{"formula": "activated complex in the gas-phase protolytic reaction between SiH₂I₂ and N₂H₄ that yields SiH₂INHNH₂ and HI", "case": "singlet reaction channel", "xc": "ωB97X-D3(BJ)", "interatomic distance R(H-I) of the incipient bond [Å]": 2.04, "forming-bond H-I Mayer BO": 0.56}